Simulation summary

| Crystal | Space group | System | Theory | Remark | Result | expt. |
|---|---|---|---|---|---|---|
| Mo3WS8 | P-6m2, no. 187 | - | GFN1-xTB (tight binding) | doubtful: it relaxed to a cell whose proportions differ from the given one's by over 8%; without LO-TO splitting | highest-frequency Γ mode without LO–TO splitting 444 cm-1 | - |
| wurtzite cadmium selenide | P63mc, no. 186 | - | MACE-MPA-0+D3(BJ) (machine-learned potential) | - | frequency of the lowest Γ-point optical mode (negative values denote imaginary frequencies) 29.56 cm-1 | - |
| rock-salt lead telluride | Fm-3m, no. 225 | - | GGA-PBE | - | polycrystalline shear modulus in the Voigt-Reuss-Hill approximation 24.41 GPa; polycrystalline Young's modulus (Hill) 60.75 GPa; stiffness matrix element C11 106.9 GPa; stiffness matrix element C12 6.04 GPa; stiffness matrix element C44 14.31 GPa | shear modulus = 22 GPa (cubic, polycrystal, 293 K), Young's modulus = 56.9 GPa, C11 = 107.95 GPa (single crystal, 303.2 K), C12 = 7.64 GPa (single crystal, 303.2 K), C44 = 13 GPa (302 K, ultrasonic pulse-echo) |
| In2GeHfO7 | Cm, no. 8 | +3% biaxial strain parallel to (001) | GGA-PBEsol | - | mean atomic volume 14.4 Å^3/atom | - |